First-principles data

## BF3 adsorbed on GaN(0001), with OH on three in four of the top Ga atoms and H2O on the rest, coverage 0.95 per nm², intact
ωB97M-V//r2SCAN+rVV10 results
remark: not checked against measurements; the slab has an unscreened polarization field; the surface is metastable, as it has a lower form
adsorption energy, negative when adsorption is favourable: -1.34 eV

## aqueous cleavage of the Si-O bond of Si(NH2)3-OSiH3 (a cluster model of silicon oxynitride) by HO2⁻ (keeping its O-O bond), 3 added explicit waters, c(etchant) = 1 mol/L, along the associative path
ωB97M-V/C-PCM//B3LYP-D4 results
remark: this method missed its lab check
relative Gibbs energy of the pre-reactive complex (25 °C, separated reactants as zero): 24.7 kJ/mol
ΔG‡(TS1) vs. separated reactants (Si–O formation + H transfer, 25 °C): 64.1 kJ/mol
free-energy difference at 25 °C (first intermediate, an adduct, minus separated reactants): 20.4 kJ/mol
ΔG of TS2 vs. separated reactants (H transfer, 25 °C): 26.7 kJ/mol
Gibbs energy ΔG of the 2nd intermediate (addition complex) relative to the infinitely separated reactants at 25 °C: -7.5 kJ/mol
G(TS3, Si-O forming) − G(separated reactants) at 25 °C: 55.5 kJ/mol

## aluminum nitride (AlN), pair made of gallium incorporated on the aluminum sublattice and carbon incorporated on the nitrogen sublattice, charge -1, atom: C with 3 Al at 1.89 Å and 1 Ga at 1.92 Å, part of the defect
PBEsol ΔSCF on r2SCAN geometries results
remark: such values missed their lab check
C 1s XPS chemical shift vs. C on the N site (q = -1): 0.29 eV

## H-passivated Si(100)-2×1 surface made up of H–Si–Si–H dimers, band of the C-C stretch of CH bonded to two C (mixed with the bend of CH bonded to two C; the 2nd highest in wavenumber of 3 such; one mode per cell) at the reacting site after the step Si-H* + CoCp2 → Si-C5H5* + CoH(C5H5), 1.2 nm² surface cell
r2SCAN+rVV10 results
remark: not checked against measurements; the product may have lower forms
infrared band strength per cell for out-of-plane polarisation: 1.0 km/mol

## low-cristobalite SiO2(101) (single-silanol coverage: 4.9 nm⁻²), band of the O-H stretch of weakly hydrogen-bonded OH bonded to Si (the lower in wavenumber of 2 such; 2 modes per cell) at the reacting site before the step O-H* + SiMe3(NEt2) → O-SiMe2(NEt2)* + CH4, 1.6 nm² surface cell
PBEsol results
remark: such values missed their lab check in r2SCAN+rVV10
intensity-weighted average harmonic wavenumber: 3492 cm^-1

## gallium arsenide (GaAs), pair made of gallium on the arsenic site and arsenic on the gallium site, charge +1, spin 1/2, about Cs symmetry, nucleus: As with 3 As at 2.47 Å and 1 Ga at 2.52 Å, part of the defect, 2.52 Å from the atom with the most spin
DD-PBE0 on HSE06 geometries results
remark: probably depends on the cell's size; sensitive to the k-mesh; the isotropic part lacks core polarization
⁷⁵As isotropic hfcc: -29.1 MHz
⁷⁵As dipolar hyperfine coupling A_dip (A∥ = A_iso + 2A_dip): 0.43 MHz

## β-Si3N4(0001) surface terminated with 6.0 NH2 and 6.0 NH per nm², band of the N-H stretch of weakly hydrogen-bonded NH bonded to two Si (2 modes per cell) at the reacting site before the step N-H* + B2H6 → N-B2H5* + H2, 1.5 nm² surface cell
rev-vdW-DF2 results
average length of the stretching bonds: 1.032 Å

## x = 1.5 composition of a-SiOₓ modeled by Si44O66, reaction Si-O + H2 → Si-H + H-O of one molecule with one Si-O bond, a 1.62 Å bond chosen as representative, in a 148° Si–O–Si bridge, with 3 O and 1 Si on the attacked Si and 2 Si on the leaving O
PBE0-D3(BJ) on r2SCAN+rVV10 geometries results
remark: the same calculation in r2SCAN+rVV10 missed its lab check on reaction energies; the glass is a bond-switching model
energy of reaction from the separated gas molecule and glass, negative when energetically favored: 1.70 eV

## reaction Ru(EtCp)(dmpd)* + O* → Ru(CH3C(CH2)CHC(CH2)CH2)(EtCp)* + OH* on Ru(10-15) precovered with 5.9 O per nm², 1.69 nm² cell, dmpd: 2,4-dimethylpentadienyl
optB88-vdW//rev-vdW-DF2 results
remark: the same calculation in rev-vdW-DF2 missed its lab check on clean surfaces' barriers; the barrier may be far too high, as the path may not begin at the reactant's lowest pose; the layer rearranges into a higher form than its reference, and a lower one may exist; the search may have missed a lower arrangement of the layer; the clean surface's cell may differ in width
ΔETS relative to the clean surface (gas-phase reference for both): 2.07 eV

## ordered Hf0.5Zr0.5O2 [#7], tantalum incorporated on the hafnium sublattice, polar orthorhombic phase, Hf and Zr in alternate (001) planes, charge -2, spin 1/2, about C1 symmetry, nucleus: O with 1 Ta at 2.14 Å, 2 Zr at 2.19 to 2.23 Å and 1 Hf at 2.24 Å, 2.14 Å from the atom with the most spin
PBEsol on HSE06 geometries results
remark: this charge is never the stable one
¹⁷O isotropic hyperfine coupling constant: 1.42 MHz
anisotropic part b of the ¹⁷O hyperfine interaction (A∥ = a_iso + 2b): -2.69 MHz
nuclear quadrupole coupling constant of ¹⁷O: 1.64 MHz
spin density integrated over the atom's Voronoi cell: 0.027 electrons

## Si-C bond of SiF3-CH2Cl cleaved by water in aqueous solution (a cluster model of an as-made or plasma-treated low-k film), pure water, 3 explicit water molecules added, via the associative pathway
PBE0-D3(BJ)/SMD//B3LYP-D4 results
remark: this method missed its lab check
free-energy difference at 25 °C (first intermediate, an adduct, minus separated reactants): 13.7 kJ/mol
Gibbs energy ΔG of the 2nd intermediate (addition complex) relative to the infinitely separated reactants at 25 °C: 14.0 kJ/mol
TS3 Gibbs energy relative to the separated reactants at 25 °C (Si-C breaks, H transfers): 134.6 kJ/mol
Gibbs free energy of the product complex relative to the separated reactants at 25 °C: -80.2 kJ/mol

## amorphous Ga-Zn mixed oxide with a molar Ga-to-Zn ratio of 2:1, Ga atom (neighbours O at 1.89, 1.95, 1.95 and 2.03 Å; H at 1.62 Å; nearest metal Ga at 2.76 Å; 1.62 Å from the defect) at an O vacancy holding two H (charge 0; as two H on metals; the missing O was bonded to 2 Ga and 2 Zn; nearest metals Ga at 2.2 Å, Ga at 2.4 Å, Zn at 2.5 Å, Zn at 2.6 Å and Ga at 3.6 Å)
LAK on r2SCAN geometries results
remark: such values missed their lab check; a learned potential made the glass; the sign means little, as η is near 1
⁷¹Ga QCC (C_Q): -21.4 MHz
EFG asymmetry parameter η: 0.95

## β-gallium(III) oxide, potassium incorporated on the gallium sublattice, -2 charge state, on the gallium site with 6 oxygen neighbors between 1.94 and 2.07 Å
r2SCAN results
net atomic charge from Bader analysis for one O atom 2.3 Å from the center of the defect: -1.31 e
average net Bader charge of 3 oxygen atoms at a distance of 2.4 Å from the defect centre: -1.30 e
average net Bader charge of 2 oxygen atoms at a distance of 2.5 Å from the defect centre: -1.30 e
net atomic charge from Bader analysis for one O atom 3.0 Å from the center of the defect: -1.30 e
average Bader charge of 2 Ga atoms 3.1 Å from the defect center (lower-valued of 2 types at that distance): 1.88 e
average Bader charge of 2 Ga atoms 3.1 Å from the defect center (higher-valued of 2 types at that distance): 1.99 e

## amorphous In-Ga-Zn oxide (In:Ga:Zn = 2:1:2), In atom (bonded to 6 O; 3.06 Å from the defect) at interstitial H (charge -1; as a hydroxyl; nearest metals Zn at 2.5 Å, In at 2.8 Å, In at 3.0 Å, In at 3.1 Å and Zn at 3.2 Å)
r2SCAN results
remark: such values missed their lab check, which had only other elements; a learned potential made the glass; metals trap two of the electrons, and in HSE06 such forms are almost never as stable as charge +1
¹¹⁵In quadrupolar coupling constant C_Q: 194 MHz
EFG asymmetry parameter η: 0.70

## self-trapped holes (a peroxide at charge +2) in amorphous Ga-Zn oxide (Ga:Zn = 5:1)
HSE06 (relaxed in HSE06) results
remark: a learned potential made the glass; not checked against measurements, and a related check on crystals missed
SD of ε(+2/0) over sites at the valence band top: 0.12 eV
SD of ε(+2/+1) over sites at the valence band top: 0.28 eV
SD of ε(+1/0) over sites at the valence band top: 0.29 eV
standard deviation of the (+2/0) charge transition level above the VBM, across sites at the top of the valence band: 0.13 eV
standard deviation of the (+2/+1) charge transition level above the VBM, across sites at the top of the valence band: 0.35 eV
standard deviation of the (+1/0) charge transition level above the VBM, across sites at the top of the valence band: 0.22 eV

## the gas-phase oxygen transfer Rh(EtCp) + N2O → RhO(EtCp) + N2
transition-state theory with Eckart tunneling on PW6B95-D3(BJ)//ωB97X-D3(BJ) results
remark: the same calculation in ωB97M-V missed its lab check on rates; needs a change of spin, so may be far slower; overstated, as the saddle lies below the reactants; a far lower saddle may exist
log10 of the high-pressure-limit rate constant (cm³ molecule⁻¹ s⁻¹) for the triplet pathway at 100 °C: -9.9
log10 of the high-pressure-limit rate constant (cm³ molecule⁻¹ s⁻¹) for the triplet pathway at 200 °C: -10.6
log10 of the high-pressure-limit rate constant (cm³ molecule⁻¹ s⁻¹) for the triplet pathway at 300 °C: -11.1
log10 of the high-pressure-limit rate constant (cm³ molecule⁻¹ s⁻¹) for the triplet pathway at 400 °C: -11.4

## amorphous In-Zn mixed oxide with a molar In-to-Zn ratio of 1:1, In atom (neighbours O at 2.08, 2.08, 2.09 and 2.15 Å; nearest metal Zn at 3.27 Å; 1.75 Å from the defect) at an O vacancy (charge +2; the missing O was bonded to 4 In; nearest metals In at 1.7 Å, In at 2.5 Å, In at 2.7 Å, In at 2.7 Å and Zn at 3.5 Å)
HSE06 ΔSCF on r2SCAN geometries results
remark: not checked against measurements; a learned potential made the glass; the structure isn't a minimum in HSE06; without the cell's charged background, about 0.2 eV higher per unit of positive charge
ΔEB(In 3d) with respect to the pristine-film In average: 0.55 eV

## Mg/wurtzite ZnO(10-10) (single adatom, bare surface)
PBEsol results
remark: the same calculation in r2SCAN+rVV10 missed its lab check on barriers; the adatom is metastable, as it's lower once it enters or rearranges the surface
lowest hopping diffusion barrier: 0.294 eV
adatom migration barrier for hopping in the second most favourable direction: 1.350 eV

## second transition state in the aqueous cleavage of the Si-O bond of Si(CH3)(OH)2-OSiH3 (a cluster model of a low-k organosilicate) by acid hydrolysis with H3O⁺, 4 further explicit waters, etchant at 1 mol/L, associative path; at this point: Si-O breaks and H transfer
ωB97M-V/SMD//B3LYP-D4 results
Wiberg bond index of the Si–O bond to the leaving group: 0.28
central Si atomic charge (IAO): 1.79 e
IAO charge on the leaving O: -0.85 e

## Nd-doped polar orthorhombic ZrO2 (Pca2₁) with Nd on 6.25% of cation sites and charge-compensating vacancies on 1.56% of O sites, (111) film, εxx = εyy = +2%, single SQS cell (Zr30Nd2O63), lowest unconstrained switching pathway found, 32 f.u. switched
r2SCAN results
remark: not checked against measurements; the saddle is unconfirmed; its saddle is one of uniform reversal
activation barrier for ferroelectric switching: 23.5 meV per formula unit

## elementary step SiH4(ads) + I(ads) → SiH3(ads) + HI(ads) on Si-terminated TaSi2(10-12) at a precoverage of 6.5 I nm⁻², supercell area of 1.53 nm²
harmonic transition-state theory on optB88-vdW//rev-vdW-DF2 results
remark: the same calculation in rev-vdW-DF2 missed its lab check on clean surfaces' barriers; the surface itself rearranges; an adsorbed state may be short-lived; the layer rearranges into a higher form than its reference, and a lower one may exist; the barrier may be far too high, as the path may not begin at the reactant's lowest pose; the search may have missed a lower arrangement of the layer
log10 kb (s⁻¹ per site, unit coverages) at 300 °C: 5.6

## amorphous InGaZnO4 bearing 6.9 OH groups per square nanometer, surface O atom (bonded to Ga and In, and to Ta of the adsorbate; 0.4 Å below the adsorbate-free surface's top heavy atom) beside the adsorbed product of the step O-Ta(NtBu)(NEt2)2* + H2O → O-Ta(NtBu)(NEt2)(OH)* + HNEt2 (earlier: Ta(NtBu)(NEt2)3 binds at O-H and loses NEt2 as HNEt2), surface coverage 0.86 nm⁻²
HSE06 ΔSCF on r2SCAN+rVV10 geometries results
remark: its lab check passed, but had no case like this; one small patch, and a learned potential made the glass; the surface is metastable, as it has a lower form; the product may have lower forms
O 1s BE (vs. E_vac of the adsorbate-free surface, one-point calibration to experiment): 535.13 eV
XPS chemical shift of O 1s from the substrate component: 0.59 eV

## hydroxylated m-HfO2(-111) surface (OH coverage: 2.3 nm⁻² terminal, 2.3 nm⁻² bridging), band of the bend of OH bonded to two Hf (the higher in wavenumber of 2 such; 2 modes per cell) at the reacting site before the step O-H* + ZrCl4 → O-ZrCl3* + HCl, 1.3 nm² surface cell
PBEsol results
remark: such values missed their lab check in r2SCAN+rVV10
intensity-weighted average harmonic wavenumber: 1138 cm^-1

## sapphire (aluminum oxide), pair made of germanium incorporated on the aluminum sublattice and germanium incorporated on the aluminum sublattice, charge state -1, total spin 1/2, approximate point group C1
PBEsol on HSE06 geometries results
remark: this charge is never the stable one
total aluminum spin population: 0.02 electrons
total germanium spin population: 0.38 electrons
total oxygen spin population: 0.60 electrons